Simulation summary

At the r²SCAN+U level, CrF3 (chromium(III) fluoride) (P4_2/mnm, tetragonal) shows a largest atomic magnetic moment of 2.40 μB, a saturation magnetic polarisation J_s of 0.00 T and an energy by which FM order is favored over the best competing order of -12.7 meV per magnetic atom. When CrF3 (rhombohedral VF3 type, R-3c) is measured, the ordered moment is 3 μB (for Cr, neutron diffraction).

At the r²SCAN+U level, Ni2Mn3F10 (nickel manganese fluoride) (C2/m, monoclinic) shows a largest atomic magnetic moment of 4.26 μB, a saturation magnetic polarisation J_s of 0.71 T and an energy by which FM order is favored over the best competing order of -30.5 meV per magnetic atom.

According to DFT (r2SCAN), Gd2HgO4 (gadolinium mercury oxide) (C2/m, monoclinic) has a largest atomic magnetic moment of 6.85 μB, a saturation magnetic polarisation J_s of 0.00 T and an energy by which FM order is favored over the best competing order of -3 meV per magnetic atom.

At the r²SCAN+U level, BaCoSiO4 (barium cobalt orthosilicate) (R3, rhombohedral) shows a largest atomic magnetic moment of 2.50 μB, a saturation magnetic polarisation J_s of 0.00 T and an energy by which FM order is favored over the best competing order of -1 meV per magnetic atom.

At the DFT (r2SCAN) level, BiCu2O4 (bismuth copper oxide) (I4_1/a, tetragonal) shows a largest atomic magnetic moment of 0.55 μB and a saturation magnetic polarisation J_s of 0.00 T.

At the DFT (r2SCAN) level, Eu2NiWO6 (I4/m) shows a largest atomic magnetic moment of 6.63 μB, a saturation magnetic polarisation J_s of 1.16 T and an energy by which FM order is favored over the best competing order of -13 meV per magnetic atom.

According to r²SCAN+rVV10, Li4CrReO6 (lithium chromium rhenium oxide) (C2, monoclinic) has a largest atomic magnetic moment of 2.31 μB, a saturation magnetic polarisation J_s of 0.00 T and an energy by which FM order is favored over the best competing order of -70 meV per magnetic atom.

At the DFT (r2SCAN) level, Sc2FeAlSi (Imm2) shows a largest atomic magnetic moment of 2.31 μB, a saturation magnetic polarisation J_s of 0.18 T, an absolute DOS spin polarization at E_F of 40 % and an energy by which FM order is favored over the best competing order of 67.1 meV per magnetic atom.

At the r²SCAN+U level, GeMnNa2O4 (Pc, monoclinic) shows a largest atomic magnetic moment of 4.04 μB, a saturation magnetic polarisation J_s of 0.00 T and an energy by which FM order is favored over the best competing order of -1 meV per magnetic atom.

At the DFT (r2SCAN) level, CsMnVSe4 (I-4) shows a largest atomic magnetic moment of 4.09 μB, a saturation magnetic polarisation J_s of 0.00 T and an energy by which FM order is favored over the best competing order of -6.1 meV per magnetic atom.

According to r²SCAN+U, KCoO2 (potassium cobalt oxide) (P4_12_12, tetragonal) has a largest atomic magnetic moment of 2.73 μB, a saturation magnetic polarisation J_s of 0.00 T and an energy by which FM order is favored over the best competing order of -254 meV per magnetic atom.

According to DFT (r2SCAN), intermetallic Rh2ZrIn (Fm-3m, cubic) (remark: the magnetic order is undecided) has a largest atomic magnetic moment of 0.22 μB, a saturation magnetic polarisation J_s of 0.08 T, an absolute DOS spin polarization at E_F of 14 % and an energy by which FM order is favored over the best competing order of 3 meV per magnetic atom.

At the DFT (r2SCAN) level, CsNb3S6 (P63/mcm) shows a largest atomic magnetic moment of 0.13 μB, a saturation magnetic polarisation J_s of 0.03 T and an absolute DOS spin polarization at E_F of 32 %.

According to r²SCAN+rVV10, Mn2O5P (C2/c, monoclinic) has a largest atomic magnetic moment of 4.12 μB, a saturation magnetic polarisation J_s of 0.00 T and an energy by which FM order is favored over the best competing order of -55.6 meV per magnetic atom.

At the DFT (r2SCAN) level, Ge3La2Mn2Si (I-4m2, tetragonal) shows a largest atomic magnetic moment of 3.66 μB, a saturation magnetic polarisation J_s of 0.02 T, an absolute DOS spin polarization at E_F of 14 % and an energy by which FM order is favored over the best competing order of -131.9 meV per magnetic atom.

At the r²SCAN+U level, CoMoO5P (Pnma, orthorhombic) shows a largest atomic magnetic moment of 2.59 μB, a saturation magnetic polarisation J_s of 0.00 T and an energy by which FM order is favored over the best competing order of -37 meV per magnetic atom.

At the DFT (r2SCAN) level, Ba4Fe3CrO8 (barium iron chromium oxide) (P4/mmm, tetragonal) shows a largest atomic magnetic moment of 3.35 μB, a saturation magnetic polarisation J_s of 0.00 T, an absolute DOS spin polarization at E_F of 83 % and an energy by which FM order is favored over the best competing order of -80.1 meV per magnetic atom.

According to r²SCAN+U, Ag3Cr2F12 (C2/m) has a largest atomic magnetic moment of 2.22 μB, a saturation magnetic polarisation J_s of 0.10 T and an energy by which FM order is favored over the best competing order of 20 meV per magnetic atom.

According to DFT-PBE, TlFeCl4 (thallium iron chloride) (Ama2, orthorhombic) has a largest atomic magnetic moment of 3.62 μB, a saturation magnetic polarisation J_s of 0.00 T and an energy by which FM order is favored over the best competing order of -5 meV per magnetic atom.

At the hybrid DFT (HSE06) level, MnF3 (manganese(III) fluoride) (C2/c, monoclinic) shows a largest atomic magnetic moment of 3.27 μB, a saturation magnetic polarisation J_s of 0.85 T and an energy by which FM order is favored over the best competing order of 248 meV per magnetic atom. Measurements on it find an ordered moment of 4 μB (monoclinic, for Mn, 4.2 K).

According to DFT-PBE, EuN4P2 (I-4, tetragonal) has a largest atomic magnetic moment of 6.68 μB, a saturation magnetic polarisation J_s of 0.90 T and an energy by which FM order is favored over the best competing order of 2 meV per magnetic atom.

According to r²SCAN+U, Mn2O3(OH) (Pm) (remark: the magnetic order is undecided) has a largest atomic magnetic moment of 3.37 μB, a saturation magnetic polarisation J_s of 1.14 T and an energy by which FM order is favored over the best competing order of 0.0 meV per magnetic atom.

According to DFT-PBE, Cs3Mo2Cl9 (cesium molybdenum chloride) (R3m, rhombohedral) has a largest atomic magnetic moment of 1.38 μB, a saturation magnetic polarisation J_s of 0.00 T and an energy by which FM order is favored over the best competing order of -127 meV per magnetic atom.

At the DFT (r2SCAN) level, Y2Co3Ir (R-3m) shows a largest atomic magnetic moment of 1.74 μB, a saturation magnetic polarisation J_s of 0.00 T, an absolute DOS spin polarization at E_F of 0.0 % and an energy by which FM order is favored over the best competing order of -17 meV per magnetic atom.

According to DFT (r2SCAN), LiCaUF8 (lithium calcium uranium fluoride) (I-4, tetragonal) (remark: the magnetic order is undecided) has a largest atomic magnetic moment of 0.86 μB, a saturation magnetic polarisation J_s of 0.08 T and an energy by which FM order is favored over the best competing order of 0.0 meV per magnetic atom.

According to DFT (r2SCAN), TlCuF6 (thallium copper fluoride) (R-3, rhombohedral) has a largest atomic magnetic moment of 1.21 μB, a saturation magnetic polarisation J_s of 0.00 T and an energy by which FM order is favored over the best competing order of -6 meV per magnetic atom.

According to r²SCAN+U, Ba3Y2Fe3O12 (barium yttrium iron oxide) (R3, rhombohedral) (remark: the magnetic order is undecided) has a largest atomic magnetic moment of 3.92 μB, a saturation magnetic polarisation J_s of 0.00 T, an absolute DOS spin polarization at E_F of 0.0 % and an energy by which FM order is favored over the best competing order of -6 meV per magnetic atom.

At the r²SCAN+rVV10 level, CsCoS2 (cesium cobalt sulfide) (Immm, orthorhombic) shows a largest atomic magnetic moment of 2.22 μB, a saturation magnetic polarisation J_s of 0.00 T and an energy by which FM order is favored over the best competing order of -59.4 meV per magnetic atom.

According to DFT (r2SCAN), intermetallic Gd3Ag2Al7 (R-3m, rhombohedral) has a largest atomic magnetic moment of 7.28 μB, a saturation magnetic polarisation J_s of 1.10 T, an absolute DOS spin polarization at E_F of 19 % and an energy by which FM order is favored over the best competing order of 0.0 meV per magnetic atom.

According to r²SCAN+U, CoMn4Cr3F20 (cobalt manganese chromium fluoride) (P-1, triclinic) has a largest atomic magnetic moment of 4.17 μB, a saturation magnetic polarisation J_s of 0.81 T and an energy by which FM order is favored over the best competing order of -16 meV per magnetic atom.

At the r²SCAN+rVV10 level, Sr2Cu3O5 (Cmmm) shows a largest atomic magnetic moment of 0.50 μB and a saturation magnetic polarisation J_s of 0.00 T.

At the r²SCAN+U level, MnCrO4 (manganese chromate) (I-4, tetragonal) shows a largest atomic magnetic moment of 3.92 μB, a saturation magnetic polarisation J_s of 0.00 T and an energy by which FM order is favored over the best competing order of -11.2 meV per magnetic atom. Experimentally, Mn0.5Cr0.5O2 (alloy, orthorhombically distorted rutile, CaCl2 type, Pnnm) has a saturation moment per atom of 0.107 μB.